orthorhombic Al2FeLa3O9 [Cmmm], uniaxially strained by +0.8% along [010] by PET-OMat-S (machine-learned potential) → cell volume per atom 11.2 Å^3/atom
tetragonal Ir8Ni [I4/mmm], (110) in-plane biaxial strain of +2% by OFR2 → density of states N(E) averaged over approximately EF ± 0.2 eV 1.171 states/eV per atom
tetragonal CuDyPb [P42/mmc] by HISS (remark: doubtful: the cells may be in different spin or electronic states, so their differences needn't come from the stated change) → density of states N(E) averaged over approximately EF ± 0.4 eV 0.489 states/eV per atom, spin polarization near the Fermi level 5.33 %, largest atomic spin magnetic moment 5.097 Bohr magnetons
tetragonal O6Sr2TiZr [P4/mmm] by DD-r2SCANH → calculated band gap 3.82 eV